Computed values

Within PBEsol, MgCu2TiSe4 [I-4] (remark: doubtful) is found to have a hole eff. mass (directional harmonic avg.) of 0.979 m_0.

Ruddlesden-Popper strontium orthotitanate (uniaxially strained by +4.5% along [110], zero transverse strain) was studied in PBEsol (remark: doubtful), where its hole eff. mass (directional harmonic avg.) equals 1.551 m_0.